Calculated properties

* SnPb3Se4 (110) surface (No. 123), 15.1-Å-thick slab: SCAN IP 4.29 eV
* AlCuCa, (100) thin film, slab thickness of about 14 Å, surface indexed in the ordered cell: DFT (r2SCAN) vacuum work function 3.93 eV
* MoSSe (No. 160): MACE-MPA-0+D3(BJ) (machine-learned potential) V/N 18.9 Å³ per atom
* ordered MoS0.5Se1.5 (No. 25), neutral molybdenum vacancy (site 4 of 4), 48-atom supercell: DFT (LDA) total spin moment m_s of the cell 0.010 μB, largest local magnetic moment (spin contribution) 0.001 μB
* CdLiAgSiSe2S2 (No. 1): mBJ median photon energy of the optical transitions 6.889 eV
* ZnAgAu4Mg2 (No. 123), magnesium-site copper (14-fold site), substitution level 1/8: hybrid DFT (HSE06) energy of substitution 1.37 eV
* V2Se3 (No. 11): DFT (r2SCAN) (remark: without LO-TO splitting) highest-frequency Γ mode without LO–TO splitting 355 cm^-1
* CaHBr2 (P-1): DFT (r2SCAN) computed largest gap near E_F 5.571 eV, computed gap between the highest occupied and lowest unoccupied levels 5.571 eV
* Sn2HfBa3O9 (No. 164), barium-site sodium (site 2 of 2), substitution level 1/9: hybrid DFT (HSE06) (remark: doubtful) total spin moment m_s of the cell 0.973 μB
* Zr4N5 (001) surface (No. 12), 20.4-Å-thick slab: DFT (r2SCAN) mean nearest-neighbor separation 2.133 Å, z_max − z_min of the slab's atomic positions 18.66 Å, shortest interatomic distance 2.048 Å
* Rb2VSe5 (C2): DFT (r2SCAN) (remark: not the ground state) largest local magnetic moment (spin contribution) 1.045 μB
* MgYCuP2 (P3m1), (11-20) surface, 8.0 Å film: DFT (r2SCAN) surface energy 1.12 J/m^2
* SnGa3Rh4Sr2 (No. 115): DFT (PBEsol) electronic density of states near the Fermi level (within about 0.4 eV) 0.461 states/eV per atom
* CoV3Ta2 (No. 166), neutral nitrogen interstitial defect, 24-site supercell, all Δμ = 0 relative to the elemental phases: hybrid DFT (HSE06) (remark: doubtful: it includes the strain energy of another functional's geometry) formation enthalpy -0.92 eV
* Ta3Nb5C6Si2 (P3m1): WC (remark: doubtful: it includes the strain energy of another functional's geometry) enthalpy of formation -0.64 eV per atom
* Au5Ba2Sb3 (No. 115): MS0 computed band gap E_g 0.00 eV